Calculated properties

| Compound | Symmetry | Case | Method | Remark | Result |
|---|---|---|---|---|---|
| Al3GaNb2 | R-3m, No. 166 | same cell size and shape as Hf2GaAl3 | GGA-PBEsol | - | average DOS within approximately ±0.2 eV of the Fermi level 0.636 states/eV per atom |
| PdAuY2 | Fm-3m, No. 225 | same cell size and shape as Y2RhPd | HSEsol | - | average DOS within approximately ±0.2 eV of the Fermi level 0.515 states/eV per atom; average Fermi velocity 7.256 10⁵ m/s |
| RhY2Si2 | P4/mbm, No. 127 | - | r2SCAN+rVV10 | - | average DOS within approximately ±0.2 eV of the Fermi level 0.472 states/eV per atom |
| GaTi | Amm2, No. 38 | - | HSE | - | average DOS within approximately ±0.2 eV of the Fermi level 0.528 states/eV per atom; total energy with respect to the P4/mmm structure 89.34 meV/atom |
| MgSc3Ag2 | P4/mmm | - | HSE | - | average DOS within approximately ±0.2 eV of the Fermi level 0.591 states/eV per atom; Hill-averaged shear modulus G_H 34.59 GPa; VRH-averaged elastic modulus E 88.42 GPa; c11 104.3 GPa; c12 54.38 GPa; c13 54.93 GPa |
| LaCo2Ge2 | I4/mmm | on the lattice of LaAu2Ge2 | r²SCAN | - | average DOS within approximately ±0.2 eV of the Fermi level 0.587 states/eV per atom; electron spin polarization in an energy window around E_F -16.00 %; maximum local spin moment 1.595 μ_B |
| SnGeSi | Imm2, No. 44 | - | GGA-PBEsol | - | average DOS within approximately ±0.2 eV of the Fermi level 0.461 states/eV per atom; average Fermi velocity 11.81 10⁵ m/s |
| BiAg2In | Pm, No. 6 | at 8 gigapascals | AM05 | - | average DOS within approximately ±0.2 eV of the Fermi level 0.324 states/eV per atom; average Fermi velocity 8.815 10⁵ m/s |
| AlInPd2 | Fm-3m, No. 225 | - | SCAN | - | average DOS within approximately ±0.2 eV of the Fermi level 0.301 states/eV per atom; average Fermi velocity 11.27 10⁵ m/s |
| Nb4N5 | I4/m, No. 87 | (001) plane strained biaxially by +1.6%, remaining dimensions unchanged | TASK | - | average DOS within approximately ±0.2 eV of the Fermi level 0.218 states/eV per atom |
| Cu3Si2 | C2/m | on the lattice of Cu3Ga2 | r²SCAN | - | average DOS within approximately ±0.2 eV of the Fermi level 0.304 states/eV per atom; intraband plasma frequency ω_p (isotropic average) 7.416 eV; ρ × λ (directional average) 8.707 10⁻¹⁶ Ω m² |
| CuNiTiSi2 | I-4m2, No. 119 | - | HISS | - | average DOS within approximately ±0.2 eV of the Fermi level 0.268 states/eV per atom |
| CuAuBa2 | Amm2, No. 38 | same cell size and shape as Ca2AuCu | LDA | - | average DOS within approximately ±0.2 eV of the Fermi level 0.788 states/eV per atom; average Fermi velocity 4.111 10⁵ m/s |
| NbRhCoZn | I-4m2 | at 20 GPa | r²SCAN | - | average DOS within approximately ±0.2 eV of the Fermi level 0.366 states/eV per atom; average Fermi velocity 5.262 10⁵ m/s |
| ZrNbGa2Sb2 | P4mm | - | rev-vdW-DF2 | - | average DOS within approximately ±0.2 eV of the Fermi level 0.618 states/eV per atom |
| AlBAsSb | R3m | at 2 GPa | TASK | - | average DOS within approximately ±0.2 eV of the Fermi level 0.229 states/eV per atom; average Fermi velocity 11.62 10⁵ m/s |
| GaMnF6 | R-3, No. 148 | - | SCAN+rVV10 | - | average DOS within approximately ±0.2 eV of the Fermi level 0.421 states/eV per atom; electron spin polarization in an energy window around E_F 100 %; maximum local spin moment 3.746 μ_B |
| Cu2Ni | P-3m1, No. 164 | - | r²SCAN | - | average DOS within approximately ±0.2 eV of the Fermi level 0.573 states/eV per atom; average Fermi velocity 4.928 10⁵ m/s; intraband plasma frequency ω_p (isotropic average) 6.134 eV; intraband plasma energy for polarisation parallel to the basal plane 6.279 eV; c-axis Drude plasma frequency 5.833 eV; ρ × λ (directional average) 7.173 10⁻¹⁶ Ω m² |
| AlZr2Sc | P4/mmm, No. 123 | - | BEEF-vdW | - | average DOS within approximately ±0.2 eV of the Fermi level 1.239 states/eV per atom; average Fermi velocity 2.237 10⁵ m/s; Hill-averaged shear modulus G_H 37.55 GPa; VRH-averaged elastic modulus E 98.22 GPa; c11 125.9 GPa; c12 62.72 GPa |
| InHf2N | P63/mmc, No. 194 | - | HSE | - | average DOS within approximately ±0.2 eV of the Fermi level 0.301 states/eV per atom |
| PbOsF6 | R-3 | - | r²SCAN | doubtful: the run may have ended in a false, metastable or unconverged electronic or spin state | average DOS within approximately ±0.2 eV of the Fermi level 0.629 states/eV per atom; electron spin polarization in an energy window around E_F -100 % |
| TiZr3P2Te4 | Pm, No. 6 | - | sX-LDA | - | average DOS within approximately ±0.2 eV of the Fermi level 0.328 states/eV per atom |
| Pt5Au | P4/mmm | - | HSEsol | - | average DOS within approximately ±0.2 eV of the Fermi level 0.979 states/eV per atom |
| PdSi | P213 | on the lattice of PdGa | rSCAN | - | average DOS within approximately ±0.2 eV of the Fermi level 0.330 states/eV per atom |
| Mg2ScPd3 | P4/mmm | -1.5% uniaxial strain along [110] | HSE | - | average DOS within approximately ±0.2 eV of the Fermi level 0.281 states/eV per atom; uniaxial stress (tension positive) -2.442 GPa |
| NbTiSi4 | F222, No. 22 | - | BEEF-vdW | - | average DOS within approximately ±0.2 eV of the Fermi level 0.269 states/eV per atom |
| AlBa | Imma, No. 74 | - | SCAN | - | average DOS within approximately ±0.2 eV of the Fermi level 0.612 states/eV per atom; average Fermi velocity 4.905 10⁵ m/s |
| CuPdLaY | F-43m, No. 216 | - | optB88-vdW | - | average DOS within approximately ±0.2 eV of the Fermi level 0.782 states/eV per atom; average Fermi velocity 4.234 10⁵ m/s |
| Cd3SeC3 | P-6m2, No. 187 | same cell size and shape as Ca3SeC3 | HSE | - | average DOS within approximately ±0.2 eV of the Fermi level 0.324 states/eV per atom |
| SnTi2 | I4/mmm, No. 139 | +1.2% shear, axes [001] and [100] | r2SCAN+SOC | - | average DOS within approximately ±0.2 eV of the Fermi level 1.072 states/eV per atom; average Fermi velocity 1.873 10⁵ m/s; strain energy 0.787 meV/atom; shear stress σ_s 1.152 GPa |
| W2NiAl3 | R-3m | -1.5% uniaxial strain along [0001] | r²SCAN | - | average DOS within approximately ±0.2 eV of the Fermi level 0.384 states/eV per atom; strain energy 4.295 meV/atom; uniaxial stress (tension positive) -6.781 GPa |
| Zn2LuSrSi2 | P-3m1, No. 164 | - | HSE12s | - | average DOS within approximately ±0.2 eV of the Fermi level 0.406 states/eV per atom |